r²SCAN gives an In atom (neighbours O at 2.05, 2.11, 2.12, 2.27 and 2.33 Å; nearest metal Zn at 3.10 Å; 2.47 Å from the defect) at interstitial H (charge 0; as H on metal; nearest metals Zn at 1.8 Å, Zn at 2.4 Å, Ga at 2.4 Å, In at 2.5 Å and In at 2.9 Å) in amorphous InGaZnO4 (remark: a learned potential made the glass; this method's Ga and In couplings were 30 to 70% too small in two measured radicals; the isotropic part lacks core polarization; this form is never the stable one in HSE06) an isotropic hyperfine interaction with the indium-115 nucleus of -97.0 MHz, a principal ¹¹⁵In hyperfine coupling constant of least magnitude of -90.0 MHz, a ¹¹⁵In hyperfine interaction along the principal axis of second-strongest coupling of -99.0 MHz and a ¹¹⁵In hyperfine interaction along the principal axis of strongest coupling of -102 MHz.

LAK on r2SCAN geometries gives an In atom (neighbours O at 2.14, 2.15, 2.16, 2.18, 2.18 and 2.23 Å; nearest metal Ga at 3.04 Å; 4.71 Å from the defect) at an O vacancy (charge +1; the missing O was bonded to 2 In and 1 Ga; nearest metals Ga at 1.7 Å, In at 1.9 Å, In at 2.7 Å, Ga at 3.1 Å and Ga at 3.3 Å) in amorphous In-Ga oxide (In:Ga = 1:1) (remark: not checked against measurements; a learned potential made the glass; the isotropic part lacks core polarization; this form is never the stable one in HSE06) an isotropic hyperfine interaction with the indium-115 nucleus of 50.6 MHz, a principal ¹¹⁵In hyperfine coupling constant of least magnitude of 47.5 MHz, a ¹¹⁵In hyperfine interaction along the principal axis of second-strongest coupling of 47.6 MHz and a ¹¹⁵In hyperfine interaction along the principal axis of strongest coupling of 56.6 MHz.

HSE06 on r2SCAN geometries gives an In atom (neighbours O at 2.06, 2.08, 2.08, 2.18 and 2.22 Å; nearest metal Zn at 2.94 Å; 6.5 Å from the defect) at an O vacancy holding one H (charge 0; as H on metal; the missing O was bonded to 1 In and 2 Zn; nearest metals Zn at 1.8 Å, In at 2.2 Å, Zn at 2.5 Å, Zn at 2.8 Å and Zn at 3.0 Å) in amorphous In-Ga-Zn oxide (In:Ga:Zn = 1:3:6) (remark: not checked against measurements; a learned potential made the glass; it may ionize in a larger cell; this method's Ga and In couplings were 30 to 70% too small in two measured radicals; the isotropic part lacks core polarization; this form is never the stable one in HSE06) an isotropic hyperfine interaction with the indium-115 nucleus of 103 MHz, a principal ¹¹⁵In hyperfine coupling constant of least magnitude of 102 MHz, a ¹¹⁵In hyperfine interaction along the principal axis of second-strongest coupling of 102 MHz and a ¹¹⁵In hyperfine interaction along the principal axis of strongest coupling of 104 MHz.

HSE06 on r2SCAN geometries predicts that an In atom (neighbours O at 2.04, 2.06, 2.10, 2.18 and 2.30 Å; nearest metal Ga at 3.25 Å; 5.19 Å from the defect) at an O vacancy (charge +1; the missing O was bonded to 1 In and 2 Ga; nearest metals Ga at 1.5 Å, Ga at 2.0 Å, In at 2.5 Å, Ga at 3.3 Å and Ga at 3.6 Å) in amorphous In-Ga oxide (In:Ga = 1:5) (remark: not checked against measurements; a learned potential made the glass; this method's Ga and In couplings were 30 to 70% too small in two measured radicals; the isotropic part lacks core polarization; this form is never the stable one in HSE06) has an isotropic hyperfine interaction with the indium-115 nucleus of 134 MHz, a principal ¹¹⁵In hyperfine coupling constant of least magnitude of 131 MHz, a ¹¹⁵In hyperfine interaction along the principal axis of second-strongest coupling of 131 MHz and a ¹¹⁵In hyperfine interaction along the principal axis of strongest coupling of 140 MHz.

HSE06 on r2SCAN geometries predicts that an In atom (neighbours O at 2.01, 2.04, 2.12 and 2.14 Å; nearest metal Zn at 2.90 Å; 4.53 Å from the defect) at an O vacancy (charge +1; the missing O was bonded to 1 In, 1 Ga and 2 Zn; nearest metals Ga at 1.8 Å, In at 2.3 Å, Zn at 2.3 Å, Zn at 2.5 Å and Zn at 3.4 Å) in a-InGaZnO (In:Ga:Zn = 4:1:1) (remark: not checked against measurements; a learned potential made the glass; it may ionize in a larger cell; this method's Ga and In couplings were 30 to 70% too small in two measured radicals; the isotropic part lacks core polarization; this form is never the stable one in HSE06) has an isotropic hyperfine interaction with the indium-115 nucleus of 100 MHz, a principal ¹¹⁵In hyperfine coupling constant of least magnitude of 97.0 MHz, a ¹¹⁵In hyperfine interaction along the principal axis of second-strongest coupling of 97.0 MHz and a ¹¹⁵In hyperfine interaction along the principal axis of strongest coupling of 106 MHz.